Computed values

HfZrO4 in Pc, lanthanum-titanium pair (La_Zr–Ti_Hf), polar orthorhombic phase, Hf and Zr in alternate (001) planes, charge -2, spin 1/2, about C1 symmetry, nucleus: Zr with 7 O at 2.05 to 2.26 Å, 3.47 Å from the atom with the most spin by DD-PBE0 on HSE06 geometries (remark: not checked against measurements) -> ⁹¹Zr nuclear quadrupole coupling constant (NQCC) 30.3 MHz
m-ZrO2, carbon-hafnium pair (C_O–Hf_Zr), charge +1, spin 1/2, on the O site with 3 Zr at a mean 2.09 Å, about C1 symmetry, nucleus: Zr with 7 O at 2.04 to 2.29 Å, 3.15 Å from the atom with the most spin by DFT-HSE06 -> ⁹¹Zr nuclear quadrupole coupling constant (NQCC) -27.5 MHz, ηQ 0.88, site spin magnetisation (Voronoi-cell integration) 0.012 electrons, atomic s spin population ρs (PAW sphere) 0.003 electrons, Np↑ − Np↓ in the atom's PAW sphere 0.001 electrons, integrated d spin density inside the atomic PAW sphere 0.008 electrons